(101) surface of α-cristobalite SiO2 with 4.9 Q³ silanols/nm², band of the symmetric C-H stretch of CH3 bonded to C (2 modes per cell) at the reacting site after the step O-SiMe3* + AlMe2(OiPr) → O-AlMe(OiPr)* + SiMe4 (earlier: SiMe3(NMe2) binds at O-H and loses NMe2 as HNMe2), cell covering 1.6 square nanometres by GGA-PBEsol (remark: not checked against measurements; the product may have lower forms; rough, from few k-points) → infrared intensity per cell, sum of the two in-plane polarizations 22 km/mol